{"formula": "PdZn", "sg": "Pmmn", "xc": "PBEsol", "compression modulus [GPa]": 150}
{"formula": "Hg3 S2 Se4 Zn3", "sg": "P3m1, no. 156", "xc": "PET-MAD-S 1.6 (machine-learned potential)", "compression modulus [GPa]": 55}
{"formula": "I2 Se1 Sr2", "sg": "P-3m1, no. 164", "xc": "PET-OMat-S+D3(BJ) (machine-learned potential)", "compression modulus [GPa]": 20}
{"formula": "Fe1 Ir3", "sg": "Pm-3m, no. 221", "xc": "PBEsol", "compression modulus [GPa]": 363}